Calculated properties

At the hybrid DFT (HSE06) level, Zn₂Au₂CaSr (P3̄m1) shows a density of states within about 0.2 eV of the Fermi level of 0.461 states/eV per atom.